When monoclinic BiCrF5 (C2/c) is calculated with r2SCAN+U, the mean atoms-in-molecules (AIM) charge on Bi is 2.28 e, the mean atoms-in-molecules (AIM) charge on Cr is 1.62 e and the mean atoms-in-molecules (AIM) charge on F is -0.78 e.
We ran r²SCAN on hexagonal YbZnPb (P6_3mc) and found that its mean atoms-in-molecules (AIM) charge on Yb is 1.30 e, its mean atoms-in-molecules (AIM) charge on Zn is -0.27 e and its mean atoms-in-molecules (AIM) charge on Pb is -1.03 e.
When Sr2IrCuIn4 (Amm2) is calculated with r²SCAN, the mean atoms-in-molecules (AIM) charge on Sr is 1.35 e, the mean atoms-in-molecules (AIM) charge on Ir is -1.50 e, the mean atoms-in-molecules (AIM) charge on Cu is -0.71 e and the mean atoms-in-molecules (AIM) charge on In is -0.12 e.
When hexagonal Cs4RbNaBi2 (P-6m2) is calculated with r2SCAN+rVV10, the mean atoms-in-molecules (AIM) charge on Cs is 0.62 e, the mean atoms-in-molecules (AIM) charge on Rb is 0.65 e, the mean atoms-in-molecules (AIM) charge on Na is 0.74 e and the mean atoms-in-molecules (AIM) charge on Bi is -1.93 e.